| crystal | space group | case | functional | remark | result |
|---|---|---|---|---|---|
| (01-12) InF3 | - | ligand transfer F* + Si(CH3)3(NMe2) → NMe2* + SiF(CH3)3, which hands NMe2 to a top In atom (originally bonded to 6 F), 1.17 nm² cell | HSE06-D3(BJ)//r²SCAN+rVV10 | r2SCAN+rVV10 missed its lab check on barriers; a lower path may exist | energy barrier from the adsorbed state 0.85 eV; energy of the TS referenced to the separated reactants -0.12 eV; backward barrier from the adsorbed product state 0.60 eV |
| amorphous Ga-Zn-O with Ga:Zn = 1:2 | - | O atom (bonded to 1 Ga and 3 Zn; 2.89 Å from the defect) at an O vacancy (charge +2; the missing O was bonded to 1 Ga and 3 Zn; nearest metals Zn at 2.3 Å, Zn at 2.8 Å, Zn at 3.3 Å, Zn at 3.3 Å and Zn at 3.6 Å) | r²SCAN | not checked against measurements; a learned potential made the glass; includes a lasting rearrangement of the glass; without the cell's charged background, about 0.2 eV higher per unit of positive charge; with the core hole its sign may differ | initial-state oxygen 1s core-electron binding energy minus its mean value in the film without defects -0.09 eV; change in the atom's initial-state O 1s binding energy on introducing the defect 0.32 eV |
| clean Si0.5Ge0.5(001)-(2×1) strained to Si (−2.0%) | - | reaction Al (adatom) + Si (top layer) → Al (top layer) + Si (adatom) (an adatom's exchange into the top layer), 2.36 nm² cell | RPBE//r²SCAN+rVV10 | not checked against measurements; one random arrangement of the alloy | reverse barrier (largest rise from a minimum to a saddle) 0.73 eV |
| w-AlN | - | complex of a calcium-on-aluminum substitution and an oxygen-on-nitrogen substitution, charge +1, spin 1/2, about C1 symmetry, nucleus: Al with 4 N at 1.86 to 1.94 Å, 1.94 Å from the atom with the most spin | r²SCAN on HSE06 geometries | - | ²⁷Al quadrupolar coupling constant 8.54 MHz; local spin population from Voronoi analysis -0.003 electrons |
| monoclinic ZrO2 | - | complex of an aluminum-on-zirconium substitution and a gallium-on-zirconium substitution, charge -1, spin 1/2, about C1 symmetry, nucleus: Zr with 7 O at 2.03 to 2.29 Å, 2.23 Å from the atom with the most spin | PBEsol on HSE06 geometries | this charge is never the stable one; the isotropic part is numerically unsure by about 3 MHz; the isotropic part lacks core polarization | ⁹¹Zr Fermi contact term A_iso 5.62 MHz |
| third transition state in the aqueous cleavage of the Ge-Ge bond of Ge(OH)2F-GeH3 (a cluster model of germanium) by HF | - | 3 further explicit waters, etchant at 1 mol/L, associative path; at this point: 2 H transfers | ωB97M-V/SMD//B3LYP-D4 | - | central Ge atomic charge (IAO) 1.89 e; IAO charge q(Ge) of the leaving atom -0.17 e |
| rutile (TiO2) | - | complex of a magnesium-on-titanium substitution and a missing oxygen atom, charge -1, spin 1/2, about C1 symmetry, nucleus: Ti with 6 O at 1.97 to 2.05 Å, with the most spin | PBEsol on HSE06 geometries | not checked against measurements | ⁴⁷Ti QCC 6.12 MHz |
| clean Si(001)-(2×1) surface | - | band of the bend of OH bonded to Ge (one mode per cell) at the reacting site after the step H2O(g) → OH* + H* (at neighbouring atoms of two dimers in one row (bare Ge and bare Ge)), 2.4 nm² cell | rev-vdW-DF2 | not checked against measurements; the product may have lower forms | IR intensity per cell with the field normal to the surface 30 km/mol |
| a-InGaZnO (In:Ga:Zn = 1:3:6) | - | O atom (bonded to 1 Ga and 3 Zn; 3.28 Å from the defect) at interstitial H (charge +1; as a hydroxyl; nearest metals Zn at 2.4 Å, Zn at 2.4 Å, Zn at 2.5 Å, In at 2.8 Å and Ga at 2.8 Å) | r²SCAN | not checked against measurements; a learned potential made the glass; includes a lasting rearrangement of the glass; without the cell's charged background, about 0.2 eV higher per unit of positive charge; with the core hole its sign may differ | initial-state oxygen 1s core-electron binding energy minus its mean value in the film without defects 0.15 eV; change in the atom's initial-state O 1s binding energy on introducing the defect 0.15 eV |
| amorphous Ga-Zn-O with Ga:Zn = 1:1 | - | Zn atom (bonded to 4 O and 1 H; to 5 O without the defect; 1.89 Å from the defect) at an O vacancy with one H 2.2 Å away (charge -1; as H on metal; the missing O was bonded to 1 Ga and 3 Zn; the metals nearest to the vacant site are Zn at 1.5 Å, Zn at 1.9 Å, Zn at 2.1 Å, Ga at 2.3 Å and Ga at 3.4 Å) | r²SCAN | such values missed their lab check; a learned potential made the glass; the structure isn't a minimum in HSE06; metals trap two of the electrons; the sign means little, as η is near 1 | ⁶⁷Zn quadrupole coupling C_Q (eQV_zz/h) -15.2 MHz; quadrupole asymmetry parameter η 0.96 |
| pristine β-Si3N4(0001) | - | surface Si atom (bonded to 3 N, and to N of the adsorbate; 0.2 Å below the adsorbate-free surface's top heavy atom; one of 2 alike) beside intact adsorbed HfCp(NMe2)3, coverage 0.67 per nm² | r²SCAN+rVV10 | the surface is metastable, as it has a lower form; partly dissociated, with a bond stretched by over 18%; at best metastable, as a reacted form is lower | minimum Si–N bond length 1.67 angstrom; largest bond length d(Si–N) 1.80 angstrom; r(Si_surf–N_ads) 1.81 angstrom |
| monoclinic HfO2 | P21/c | Nb on Hf's site next to interstitial N, charge 0, on the O site with 3 Hf at 2.04 to 2.14 Å | r²SCAN | - | net atomic charge from Bader analysis for one O atom 1.0 Å from the center of the defect -0.80 e; q_Bader(O) for one atom 2.2 Å from the defect center (lower of 2 distinct values at this distance) -1.33 e; Bader charge on a single O atom at 2.2 Å from the defect centre, the higher of 2 distinct values there -1.23 e; net atomic charge from Bader analysis for one Hf atom 2.5 Å from the center of the defect 2.62 e; net atomic charge from Bader analysis for one O atom 2.6 Å from the center of the defect -1.26 e; net atomic charge from Bader analysis for one O atom 2.7 Å from the center of the defect -1.32 e |
| aqueous cleavage of the Si-O bond of Si(CH3)2-O in the ring Si(CH3)2O(SiH2O) (a cluster model of a low-k organosilicate) by HF | - | 3 further explicit waters, etchant at 1 mol/L, associative path | PBE0-D3(BJ)/SMD//B3LYP-D4 | this method missed its lab check; a structure keeps a stray imaginary mode | Gibbs free energy difference ΔG at 25 °C of transition state 1 (Si-F formation accompanied by H transfer) with respect to the sum of the isolated reactants 38.2 kJ/mol; free energy of the adduct intermediate relative to the isolated reactants at 25 °C 27.6 kJ/mol; Gibbs free energy change ΔG on going from the separated reactants to the second TS (Si–O scission) at 25 °C 35.3 kJ/mol |
| Q³ α-cristobalite SiO2(101) surface (4.9 SiOH nm⁻²) | - | band of the Si-O stretch of OH bonded to Si (the higher in wavenumber of 2 such; one mode per cell) at the reacting site after the step O-Ru(C5H5)(CO)2* + H2O → O-Ru(OH)(CO)2* + CpH (earlier: RuCpEt(CO)2 binds at O-H and loses Et as C2H6), 1.6 nm² cell | r²SCAN+rVV10 | not checked against measurements; the product may have lower forms | IR intensity per cell with the field normal to the surface 59 km/mol |
| isolated Pb adatom on the clean (001) surface of tetragonal β-Mo2N-type W2N | - | - | r²SCAN+rVV10 | this method missed its lab check on barriers; the slab's magnetism may be an artefact; the surface is metastable, as it has a lower form | ΔE_hop, easy direction 1.058 eV |
| bare GaN(10-10) | - | etch step SF6(g) → F (on 1 Ga) + SF5 (on 1 N) (SF6 breaking its S-F bond), 0.99 nm² cell | r²SCAN+rVV10 | - | vibrational zero-point correction to ΔE_ads of the unreacted molecule 0.01 eV; ZPE correction to the reaction energy (separated reactants → product) -0.01 eV |
| H-terminated Ge(110) | - | reaction H* + H* → H2(g) (recombinative desorption) at two top atoms that face each other across a trough (Ge-H and Ge-H), 1.36 nm² cell | transition-state theory on RPBE//r²SCAN+rVV10 | r2SCAN+rVV10 missed its lab check on barriers | log10 k (k in s⁻¹) at 300 °C 1.5; log10 k (k in s⁻¹) at 400 °C 3.5; log10 k (k in s⁻¹) at 500 °C 5.0 |
| thermal ALD of TiN on N/Ti-terminated TiN(100) from Ti(CH3)2Cp2, then (CH3)2NNH2 | - | doses: 10 Pa for 2 s then 100 Pa for 10 s, with 5 s purges | a mean-field microkinetic model on r²SCAN+rVV10//rev-vdW-DF2 (worse than guessing on published processes) | this model missed its lab check; the model lacks some of a nitride's states, so a lack of growth may be false; the model has no sink for the precursor's carbon, so any that stays limits growth | lowest deposition temperature within the ALD window, scanned from 50 to 400 °C 300 °C |
| amorphous In-Ga-Zn oxide (In:Ga:Zn = 3:1:1) | - | Zn atom (with a share of the trapped electrons; neighbours O at 1.98, 2.02 and 2.06 Å; nearest metal In at 2.55 Å; 1.66 Å from the defect) at an O vacancy holding one H (charge -1; as H on metal; the missing O was bonded to 2 In and 2 Zn; nearest metals Zn at 1.7 Å, In at 1.9 Å, Zn at 2.2 Å, In at 2.4 Å and Zn at 3.3 Å) | HSE06 ΔSCF on r²SCAN geometries | not checked against measurements; a learned potential made the glass; it may ionize in a larger cell; metals trap two of the electrons, and in HSE06 such forms are almost never as stable as charge +1; without the cell's charged background, about 0.2 eV higher per unit of positive charge | EB(Zn 2p) − ⟨EB(Zn 2p, defect-free film)⟩ -0.19 eV |
| gaseous Cr(C2H4)(CO)5 | - | name: pentacarbonyl(ethylene)chromium | ωB97M-V//ωB97X-D3(BJ) | not checked against measurements | adiabatic EA with the anion optimized to a complex of weakly interacting fragments 0.86 eV; vertical detachment energy (VDE) of the anion as a loosely bound fragment complex 2.27 eV |
| ordered ZnSe0.25S0.75 | P-43m, No. 215 | palladium-on-zinc substitution, an ordered alloy | HSE | - | Pd–S nearest-neighbour bond length for charge +1 2.36 angstrom; Pd off-site displacement, q = +1 0.04 angstrom; Pd–S nearest-neighbour bond length for charge 0 2.37 angstrom; Pd off-site displacement, q = 0 0.24 angstrom; Pd–S nearest-neighbour bond length for charge -1 2.34 angstrom; Pd off-site displacement, q = -1 0.41 angstrom |
| a-InGaZnO (In:Ga:Zn = 1:1:2) | - | O atom (neighbours Zn at 1.85 Å (which has 3 O), Zn at 2.02 Å (4 O), Zn at 2.02 Å (4 O), In at 2.14 Å (5 O)), defect-free, quenched sample 7, rearranged to a lower form, 1 eV broadening, energy scale calibrated to ZnO's measured peak | r²SCAN with half a core hole | such values missed their lab check; a learned potential made the glass | O K-edge absorption threshold (taken at a cross-section of 0.25 Mb) 532.23 eV; absorption-weighted mean photon energy ⟨E⟩ at the O K edge from 528 to 548 eV 539.05 eV; O K-edge XANES peak energy (peak 1 of 3) 534.4 eV; O K-edge photoabsorption peak location (no. 2 of 3) 537.8 eV; energy of the 3rd of 3 peaks in the O K-edge XAS spectrum 541.9 eV |
| one C atom on free-standing monolayer 1H-WS2 lacking two S atoms, one from each face and as near each other as possible | - | - | transition-state theory on r²SCAN+rVV10 | not checked against measurements; bonds of the sheet break open; only between two bound sites, not for getting free; leaving the opening costs more; rough, by a factor of ten or more; no tunnelling | log10 k (k in s⁻¹) for crossing the sheet's penetration barrier at 25 °C, starting from the landing site 4.5; base-10 logarithm of the rate prefactor in s⁻¹ for passing through the sheet from the landing position, T = 25 °C 13.1; log10 k (k in s⁻¹) for crossing the sheet's penetration barrier at 400 °C, starting from the landing site 9.3; base-10 logarithm of the rate prefactor in s⁻¹ for passing through the sheet from the landing position, T = 400 °C 13.1 |
| adsorbate-free Pt(111) | - | As atom (bonded to 3 H, and to Pt of the surface) of intact adsorbed AsH3, coverage 0.94 per nm² | RPBE ΔSCF on r²SCAN+rVV10 geometries | not checked against measurements; at best metastable, as a reacted form is lower | work-function-corrected As 3d5/2 binding energy shift vs. As with 3 bonded H neighbours in AsH3 vapour (Φ of the adsorbate-free surface added) -0.80 eV |